Calculated properties

formula & system & method & remark & result \\
\hline
the aqueous cleavage of the Si-Br bond of Si(SiH3)3-Br (a cluster model of silicon after a halogen's etch) by HF & 1 further explicit water, etchant at 1 mol/L, associative path & LC-ωPBE-D3(BJ)/SMD//B3LYP-D4 & this method missed its lab check; no saddle was found, so a constrained structure stands in for it & Gibbs energy of the second transition state relative to the separated reactants (Si-Br breaks, 25 °C) 95.5 kJ/mol \\
aqueous Si-Cl bond breaking on post-halogen-etch Si (Si(SiH₃)₃-Cl cluster) with HF as the attacking species & 3 further explicit waters, etchant at 1 mol/L, associative path & ωB97M-V/C-PCM//B3LYP-D4 & this method missed its lab check; no saddle was found, so a constrained structure stands in for it & Gibbs energy of the second transition state relative to the separated reactants (Si-Cl breaks, 25 °C) 64.0 kJ/mol \\
nucleophilic cleavage by F⁻ of the Si–N bond in the Si(NHSiH₃)₃-NH₂ cluster model of Si3N4 in aqueous media & 3 further explicit waters, etchant at 1 mol/L, associative path & DLPNO-CCSD(T)/CBS//B3LYP-D4 plus ωB97M-V/SMD solvation & this method missed its lab check; in ωB97M-V/SMD it lies below a neighboring minimum, so is no barrier from that side & Gibbs energy of the second transition state relative to the separated reactants (H transfer, 25 °C) 42.8 kJ/mol \\
aqueous-phase oxidation of Ge(SiH₃)(OH)₂-SiH₃ (a model cluster for SiGe) with HOCl at the Ge-Si bond & 3 further explicit waters, etchant at 1 mol/L, multistep oxidation & PBE0-D3(BJ)/SMD//B3LYP-D4 & this method missed its lab check; in ωB97M-V/SMD it lies below a neighboring minimum, so is no barrier from that side & Gibbs energy of the second transition state relative to the separated reactants (H transfer, 25 °C) 33.1 kJ/mol \\
aqueous cleavage of the Si-O bond of Si(OH)2-O in the ring Si(OH)2O(SiH2O)4 (a cluster model of SiO2) by water (helped by H3PO4) & 3 further explicit waters, etchant at 1 mol/L, associative path & ωB97M-V/SMD//B3LYP-D4 & this method missed its lab check; in ωB97M-V/SMD it lies below a neighboring minimum, so is no barrier from that side & Gibbs energy of the second transition state relative to the separated reactants (H transfer, 25 °C) 86.1 kJ/mol \\
aqueous Si(OH)F₂-F + H2O reaction (Si-F cleavage) & 3 further explicit waters, in pure water, associative path & r2SCAN-D4/SMD//B3LYP-D4 & this method missed its lab check; in ωB97M-V/SMD it lies below a neighboring minimum, so is no barrier from that side & Gibbs energy of the second transition state relative to the separated reactants (H transfer, 25 °C) -2.9 kJ/mol \\
the aqueous cleavage of the Ge-Ge bond of GeHF2-GeH3 (a cluster model of germanium) by HF2⁻ & 3 further explicit waters, etchant at 1 mol/L, associative path & ωB97M-V/C-PCM//B3LYP-D4 & this method missed its lab check; in ωB97M-V/SMD it lies below a neighboring minimum, so is no barrier from that side & Gibbs energy of the second transition state relative to the separated reactants (Ge-F forms and 2 H transfers, 25 °C) 56.4 kJ/mol \\
aqueous Si–N bond cleavage in Si(NH₂)₃-NHSiH₃ (Si3N4 cluster model) by H2O with the assistance of HF & 3 further explicit waters, etchant at 1 mol/L, associative path & r2SCAN-D4/SMD//B3LYP-D4 & this method missed its lab check; in ωB97M-V/SMD it lies below a neighboring minimum, so is no barrier from that side & Gibbs energy of the second transition state relative to the separated reactants (2 H transfers, 25 °C) 0.4 kJ/mol \\
aqueous-phase Si–O bond scission in the SiO₂ model cluster Si(OSiH₃)₂F-OSiH₃ by H2O with the assistance of ethylenediamine (EDA) & 3 further explicit waters, etchant at 1 mol/L, associative path & LC-ωPBE-D3(BJ)/SMD//B3LYP-D4 & this method missed its lab check; in ωB97M-V/SMD it lies below a neighboring minimum, so is no barrier from that side & Gibbs energy of the second transition state relative to the separated reactants (H transfer, 25 °C) 3.2 kJ/mol \\
rupture of the Si–N linkage upon OH⁻ attack on Si(NH₂)₃–NHSi(OH)₃ (a molecular model of silicon nitride) in aqueous media & 3 further explicit waters, etchant at 1 mol/L, associative path & ωB97M-V/SMD//B3LYP-D4 & this method missed its lab check; in ωB97M-V/SMD it lies below a neighboring minimum, so is no barrier from that side & Gibbs energy of the second transition state relative to the separated reactants (2 H transfers, 25 °C) 32.4 kJ/mol; Gibbs energy of the fourth transition state relative to the separated reactants (H transfer, 25 °C) 1.1 kJ/mol \\
wet-etch step in which aqueous H₃O⁺ hydrolyzes the Si-C bond of a Si(OH)₃-CH₂CH₂SiH₃ cluster representing SiC or SiCO & 3 further explicit waters, etchant at 1 mol/L, dissociative path & ωB97M-V/SMD//B3LYP-D4 & this method missed its lab check; no saddle was found, so a constrained structure stands in for it; probably too high, as the hydronium must stay beside the bond & Gibbs energy of the second transition state relative to the separated reactants (Si-O forms and H transfer, 25 °C) 118.6 kJ/mol \\
the aqueous cleavage of the Si-Br bond of Si(SiH3)3-Br (a cluster model of silicon after a halogen's etch) by water (helped by HF) & 3 further explicit waters, etchant at 1 mol/L, associative path & PBE0-D3(BJ)/SMD//B3LYP-D4 & this method missed its lab check; in ωB97M-V/SMD it lies below a neighboring minimum, so is no barrier from that side & Gibbs energy of the second transition state relative to the separated reactants (Si-Br breaks and 2 H transfers, 25 °C) 26.3 kJ/mol \\
breaking of the Si–O bond by aqueous H₃PO₄ in a Si(NH₂)₃-OSiH₃ cluster representing silicon oxynitride & 3 further explicit waters, etchant at 1 mol/L, associative path & LC-ωPBE-D3(BJ)/SMD//B3LYP-D4 & this method missed its lab check; in ωB97M-V/SMD it lies below a neighboring minimum, so is no barrier from that side & Gibbs energy of the second transition state relative to the separated reactants (2 H transfers, 25 °C) 3.3 kJ/mol \\
aqueous cleavage of the Ti-N bond of Ti(OOH)(OH)2-NHTi(OH)3 (a cluster model of titanium nitride in peroxide) by H3PO4 & 3 further explicit waters, etchant at 1 mol/L, a path on which the metal first binds the new group & ωB97M-V/SMD//B3LYP-D4 & this method missed its lab check; in ωB97M-V/SMD it lies below a neighboring minimum, so is no barrier from that side; includes the metal's uptake of water; the metal may hold too few waters; forms with a further bridge, which can be much lower, were left out & Gibbs energy of the second transition state relative to the separated reactants (H transfer, 25 °C) 10.8 kJ/mol \\
reaction GeH₂(GeH₃)-GeH₃ + H2O (Ge-Ge cleavage, aqueous, Ge cluster model) & 3 further explicit waters, in pure water, direct path with no adduct & ωB97M-V/SMD//B3LYP-D4 & this method missed its lab check; in ωB97M-V/SMD it lies below a neighboring minimum, so is no barrier from that side & Gibbs energy of the second transition state relative to the separated reactants (H transfer, 25 °C) 151.3 kJ/mol \\
SiON wet-etch step in which F⁻ cleaves the Si-N bond of the model cluster Si(OSiH₃)(NH₂)₂-NHSiH₃ in water & 3 further explicit waters, etchant at 1 mol/L, associative path & ωB97M-V/C-PCM//B3LYP-D4 & this method missed its lab check; in ωB97M-V/SMD it lies below a neighboring minimum, so is no barrier from that side & Gibbs energy of the second transition state relative to the separated reactants (H transfer, 25 °C) 70.3 kJ/mol \\